Calculated properties

intermetallic Mg$_4$LaCu (P$\bar{6}$2m), Ag$_{Mg}$ (next to 2 Cu, 2 La and 8 Mg), 1/24 substitution
functional: r²SCAN
substitutional energy: -0.1 eV

cubic RbNiF3 (Pm-3m)
functional: r²SCAN+rVV10
largest on-site spin moment: 1.722 Bohr magnetons

intermetallic Zr$_4$CoPd (110) surface (P4/mcc), 9.1-Å-thick slab
functional: PBEsol
near-Fermi-level density of states (DOS, window half-width ≈ 0.2 eV): 1.102 states/eV per atom

Sr$_5$Pb$_3$F (strontium lead fluoride) (Fmmm), N$_{F}$, 1/4 substitution
functional: PBEsol
substitutional energy: 5.6 eV

Mn$_3$FeB$_4$ (manganese iron boride) (Pm), Cr$_{Fe}$, 1/4 substitution
functional: PBEsol
near-Fermi-level density of states (DOS, window half-width ≈ 0.4 eV): 0.630 states/eV per atom
degree of spin polarisation around E$_F$: 7.92 %
M$_{tot}$ per cell: 26.29 Bohr magnetons
largest on-site spin moment: 1.775 Bohr magnetons

wolframite indium orthotantalate, Ir$_{Ta}$, 1/4 substitution
functional: PBEsol
M$_{tot}$ per cell: 2 Bohr magnetons
largest on-site spin moment: 0.850 Bohr magnetons

Rb2PdI6 (I4/m), (101) surface, 19.0 Å film
functional: HSE06
theoretical bandgap energy: 1.1 eV

intermetallic CoPdAu$_2$In (P3m1), Hg$_{In}$, 1/6 substitution
functional: PBEsol
near-Fermi-level density of states (DOS, window half-width ≈ 0.4 eV): 0.948 states/eV per atom
M$_{tot}$ per cell: 0.059 Bohr magnetons
largest on-site spin moment: 1.890 Bohr magnetons